C for Si in plane 4 (site 1, with 4 Si as neighbours) at a contact of amorphous Ti0.50Si0.50 on Si, wide sample 5 by a tunnelling model on r2SCAN (VASP, relaxed, force limit: 0.01) → decimal logarithm of the specific contact resistivity in ohm cm² -9.14
S substituting for Si in the amorphous Ti0.50(Si,Ge)0.50 contact film on Si0.5Ge0.5 (site 7 with 7 Ti, 2 Ge and 1 Si neighbors, wide sample 3) by a tunnelling model on r2SCAN (VASP, relaxed) → decimal logarithm of the specific contact resistivity in ohm cm² -9.00
a Σ3(112) grain boundary in Mo with O in hole 1, in a 2-fold cell by r2SCAN meta-GGA → grain boundary segregation energy per defect -1.58 eV, grain-boundary energy γ_GB -0.358 J/m2, grain boundary excess volume 0.313 Å, specific resistance γ_R 0.9582 fΩ m²
phosphorus interstitial at site 3 (4 Ti and 4 Si neighbours) in an amorphous Ti0.50Si0.50 contact layer on silicon (sample 17) by a tunnelling model on HSE06 with spin–orbit coupling → decimal logarithm of the specific contact resistivity in ohm cm² -8.90
Se for Si in plane 3 (site 8, with 1 Ti and 4 Si as neighbours) at a contact of amorphous Ti0.50Si0.50 on Si, wide sample 1 by r2SCAN (VASP, relaxed) → segregation energy relative to the bulk -1.35 eV, ΔSBH for electrons -0.136 eV, dopant-induced volume change ΔV -0.800 Å3
In substituting for Si in the film (site 1, 2 Ge and 2 Si neighbors) of the amorphous Ti0.33(Si,Ge)0.67/Si0.5Ge0.5 contact (sample 3) by PET-MAD (a learned potential, unrelaxed) → segregation energy relative to the bulk 0.0248 eV
B for Si in plane 5 (site 8, with 4 Si as neighbours) at a contact of amorphous Ti0.50Si0.50 on Si, wide sample 1 by r2SCAN (our DFT code, unrelaxed) → segregation energy relative to the bulk -0.649 eV, ΔSBH for electrons 0.462 eV
3-fold supercell of the (10-11) ruthenium grain boundary with carbon occupying interstice 1 by LDA (CP2K, unrelaxed, minimal basis) → specific resistance γ_R 0.3227 fΩ m²